First-principles data

DFT-PBEsol gives B4P3N (space group P-43m) (remark: doubtful: it includes the strain energy of another functional's geometry) an excess enthalpy over a mechanical mixture of F-43m BN and F-43m BP of 341.6 meV per atom.
revTPSS gives Bi4Se3S2Te (space group Cm) a computed bandgap energy of 0.28 eV.